Calculated properties

At the optB88-vdW level, rhombohedral intermetallic Ti₂Ru₃Bi₂ (space group R3m, rhombohedral) shows an electron effective mass m* of 0.71 m_e.